## PtAg3 in I4/mmm
PBEsol results
softest optical mode frequency at q = 0 (negative if unstable): 116.4 cm-1

## Ba₆InBiSb in P6̄
SevenNet-0 (machine-learned potential) results
softest optical mode frequency at q = 0 (negative if unstable): 29.07 cm-1

## ordered In₀.₄Al₀.₆P in R3m
PET-OMat-S (machine-learned potential) results
softest optical mode frequency at q = 0 (negative if unstable): 43.15 cm-1

## La3Ni2C6 in I4/mmm
PBEsol results
softest optical mode frequency at q = 0 (negative if unstable): -487.2 cm-1

## Li₂GeF₆ in P321
r2SCAN results
softest optical mode frequency at q = 0 (negative if unstable): 81.18 cm-1
average high-frequency dielectric constant: 2.039
static refractive index n(0) averaged over directions: 1.428
extraordinary minus ordinary refractive index: -0.013

## ordered In₀.₄Al₀.₆As₀.₂P₀.₈ in R3m
PBEsol results
softest optical mode frequency at q = 0 (negative if unstable): 38.17 cm-1

## TiSiSe in P4/nmm
r2SCAN results
remark: doubtful: it relaxed to a cell whose proportions differ from the given one's by over 8%
softest optical mode frequency at q = 0 (negative if unstable): 100.5 cm-1

## LuWO4 in C2/c
PET-OMat-S (machine-learned potential) results
softest optical mode frequency at q = 0 (negative if unstable): 100.0 cm-1

## La₂MnAlO₆ in P4/mmm
MACE-MPA-0 (machine-learned potential) results
softest optical mode frequency at q = 0 (negative if unstable): -149.3 cm-1

## Sn7SSe5Te in R3m
PET-OMat-S (machine-learned potential) results
softest optical mode frequency at q = 0 (negative if unstable): -43.09 cm-1

## Pb3Nb2HfO9 in P-3m1
PBEsol results
softest optical mode frequency at q = 0 (negative if unstable): -51.86 cm-1

## NaMgAsO₄ in I4̄
PBEsol results
softest optical mode frequency at q = 0 (negative if unstable): 143.3 cm-1
average high-frequency dielectric constant: 2.482
static refractive index n(0) averaged over directions: 1.575
extraordinary minus ordinary refractive index: 0.014